DFT results

ordered ZnS0.2Se0.6Te0.2 (Imm2), (001) biaxial strain, ε = +0.8%; PBE; energy relative to the unstrained cell 0.689 meV/atom; mean in-plane stress, positive in tension 0.575 GPa
Zr2GeSiO8 (P-4m2), +3% biaxial strain in the (100) plane; rigid-ion Morse (force field); energy relative to the unstrained cell 16.41 meV/atom; mean in-plane stress, positive in tension 3.586 GPa
Sn (Fm-3m), -1.2% uniaxial strain along [111]; PBEsol (remark: doubtful: the k-mesh, or the interpolation on it, may be too coarse); energy relative to the unstrained cell -0.582 meV/atom; uniaxial stress, positive in tension 0.523 GPa
perovskite ZnKF3 (Pm-3m), uniaxially strained by -0.75% along [001]; PET-OMat-S (machine-learned potential); energy relative to the unstrained cell 0.249 meV/atom; uniaxial stress, positive in tension -0.738 GPa
brookite (TiO2), (001) biaxial strain, ε = -3%; PBE; energy relative to the unstrained cell 19.79 meV/atom; mean in-plane stress, positive in tension -9.482 GPa
RhCo2 (P-3m1), +2% biaxial strain in the (0001) plane; SevenNet-l3i5 (machine-learned potential); energy relative to the unstrained cell 6.176 meV/atom; mean in-plane stress, positive in tension 4.356 GPa
Zr3CN2 (Immm), uniaxially strained by +2% along [001]; CHGNet 0.3.0 (machine-learned potential); energy relative to the unstrained cell 2.837 meV/atom; uniaxial stress, positive in tension 3.440 GPa
Ni3PtSi4 (Pmc21), (001) biaxial strain, ε = -1.5%; PBE (remark: doubtful); energy relative to the unstrained cell 4.794 meV/atom